dissociative electron attachment to gas-phase PtF₃ yielding PtF₂⁻ + F
functional: r2SCAN-D4//ωB97X-D3(BJ)
remark: not checked against measurements
thermochemical threshold energy at 0 K: -0.48 eV

hydroxylated hexagonal La₂O₃(0001) at a coverage of 10.0 OH per nm², reaction O-H* + SiMe3(NMe2) → O-SiMe3* + HNMe2 (first ligand exchange), periodic surface cell, 1.20 nm²
functional: rev-vdW-DF2//r2SCAN+rVV10
remark: r2SCAN+rVV10 missed its lab check on barriers; a higher saddle may lie on the way
activation barrier (from the adsorbed state): 1.07 eV
transition-state energy (relative to the separated reactants): 0.40 eV
reverse barrier (from the adsorbed products): 2.01 eV
overall barrier (largest rise from any state to a later one, desorption included): 1.07 eV

gas-phase H₂O activation by Ru(CO)₄ through oxidative addition to yield RuH(OH)(CO)₄
functional: ωB97M-V//ωB97X-D3(BJ)
remark: this method missed its lab check on activation energies
activation enthalpy at 298 K (from separated reactants, singlet path): 72.5 kJ/mol

amorphous Si3N4 with 4.3 NH2 and 4.3 NH per nm², reaction NH2* + aniline → NHPh* + NH3 (surface group's replacement), slab area 1.16 nm² per cell
functional: HSE06-D3(BJ)//r2SCAN+rVV10
remark: not checked against measurements; its edge-sharing tetrahedra may be unusually reactive; one patch of a glass that a learned potential made
reaction energy (from the separated reactants to the separated products): -0.36 eV
reaction energy (from the separated reactants to the adsorbed products, before desorption): -0.88 eV
desorption energy of the gaseous product: 0.52 eV

a free-standing (011) film of 5 cation layers cut from polar orthorhombic (Pca21) HfO2, polar axis c, bare
functional: r2SCAN+rVV10
remark: not checked against measurements; includes the effect of the field from its faces' net charge
excess energy per surface area (mean of both faces, relative to the crystal): 2.145 J/m²
energy relative to the bulk monoclinic (P21/c) phase: 1039.5 meV per cation

Si-O bond breaking by H2O, with assistance from H₃PO₄, in the water-solvated SiF₃-OSiH₃ cluster model of SiO₂, 3 additional explicit H₂O, etchant at 1 mol L⁻¹, associative reaction path
functional: ωB97M-V/SMD//B3LYP-D4
remark: this method missed its lab check
Gibbs energy of the product complex relative to the separated reactants (25 °C): 31.1 kJ/mol

uncovered TiN(100) compared with amorphous SiO₂ having an OH density of 4.1 nm⁻², initial uptake of (cyclopentadienyl)indium after the inhibitor (dimethylamino)trimethylsilane (100 Pa; a layer with a one-molecule gap in each cell wherever it stays), precursor pressure of 10 Pa
functional: transition-state theory on optB88-vdW//r2SCAN+rVV10 (no better than guessing on published processes)
remark: r2SCAN+rVV10 missed its lab check on sticking probabilities; first steps on ideal surfaces, not a film's selectivity; one patch of a glass that a learned potential made; the limits are for a further step that takes 1 s or no time; the reference surface relaxed to a lower form; the slab has a lower form; this approach missed its lab check on selectivity; uptake on SiO2 may be too high; uptake on TiN(100) may be too low
lower limit of log10 of the uptake rate on TiN(100) over that on SiO2 (150 °C): 0.7
lower limit of log10 of the uptake rate on TiN(100) over that on SiO2 (250 °C): -1.9
upper limit of log10 of the uptake rate on TiN(100) over that on SiO2 (150 °C): 3.8
upper limit of log10 of the uptake rate on TiN(100) over that on SiO2 (250 °C): 3.2

cyclo[C(C)CCHCHCHCH]* → cyclo[C(C)CCCHCHCH]* + H* on Ru(10-15)
functional: harmonic transition-state theory on optB88-vdW//rev-vdW-DF2
remark: the same calculation in rev-vdW-DF2 missed its lab check on barriers
log10 of the forward rate constant in s⁻¹ (200 °C): 1.7
log10 of the forward rate constant in s⁻¹ (300 °C): 3.7
log10 of the forward rate constant in s⁻¹ (400 °C): 5.2
log10 of the backward rate constant in s⁻¹ (300 °C, per site at unit coverages): 5.8

Ta₃N₅ (amorphous), one H2O molecule
functional: r2SCAN on r2SCAN+rVV10 geometries
remark: not checked against measurements; a learned potential made the glass; for the intact gas, which may also react with the glass
solution energy at the lowest site (from the free gas, negative if bound, median over 5 cells): -0.31 eV

aqueous cleavage of the Si-O bond of Si(C3H7)(OH)2-OSiH3 (a cluster model of a low-k film or a silane's monolayer) by HF with H3O⁺, associative route in 1 M pre-associated etchant with 3 extra explicit solvent waters
functional: r2SCAN-D4/SMD//B3LYP-D4
remark: this method missed its lab check; in ωB97M-V/SMD it lies below a neighboring minimum, so is no barrier from that side
Gibbs energy of the third transition state relative to the separated reactants (Si-O breaks, 25 °C): 53.0 kJ/mol

Cl/Ni(111) with 4.8 Cl atoms nm⁻² adsorbed on the originally clean surface, removal of one surface atom as Ni(g), 0.62 nm^2 surface supercell
functional: RPBE//r2SCAN+rVV10
remark: not checked against measurements; an upper bound; its electronic state is in doubt
removal energy (at the easiest site found, with any ligands taken from the surface): 4.78 eV

amorphous Hf0.5Zr0.5O2 on amorphous SiO2, Zr atom (bonded to 6 O at 2.02 to 2.53 Å; 6.0 Å into the amorphous Hf0.5Zr0.5O2 from the interface) in a stack
functional: r2SCAN ΔSCF on HSE06 geometries
remark: atoms' shifts narrowly missed their lab check; one small model of the interface
core-level Zr 3d binding-energy shift (relative to the mean line inside the amorphous Hf0.5Zr0.5O2): 0.24 eV

a-SiO₂ (1 OH per 6 Si, Si₃₆O₇₅H₆ supercell), one H2 molecule
functional: transition-state theory on PBE0-D3(BJ) on r2SCAN+rVV10 geometries
remark: not checked against measurements; the glass is a bond-switching model; uncertain by an order of magnitude or more; a real film may be far more permeable
log10 of the permeability in mol/(m s Pa) (dilute gas, 25 °C, median over 5 cells): -19.8
log10 of the permeability in mol/(m s Pa) (dilute gas, 200 °C, median over 5 cells): -17.4
log10 of the permeability in mol/(m s Pa) (dilute gas, 400 °C, median over 5 cells): -16.2

otherwise H-covered Si(001)-2×1, band of the Ge-B stretch of BH2 bonded to Ge and Si (mixed with the bend of SiH bonded to B and two Si; one mode per cell) at the reacting site after the step BH3(g) → BH2* + H* (at the two atoms of one dimer (bare Si and bare Ge)), 2.4 nm² cell
functional: DFT (PBEsol)
remark: the product may have lower forms
mean length of the stretching bonds: 1.985 Å

SiH4 adsorbed on dried amorphous SiO2, with strained, exposed Si and 1.4 free OH per nm², coverage 0.69 per nm², intact
functional: r2SCAN+rVV10
remark: one small patch, and a learned potential made the glass; the surface is metastable, as it has a lower form; at best metastable, as a reacted form is lower in r2SCAN+rVV10
deformation energy of the surface: 0.02 eV
deformation energy of the adsorbate: 0.00 eV
interaction energy of the deformed adsorbate and surface: -0.29 eV
nonlocal dispersion term of the adsorption energy: -0.17 eV
zero-point energy change on adsorption: 0.06 eV
highest harmonic wavenumber of the adsorbate: 2249 cm-1

gaseous Bi(vinyl)2, name: divinylbismuth
functional: ωB97X-D3(BJ)
Bi-C distance (center to ligand): 2.197 Å
C-Bi-C angle: 94 degrees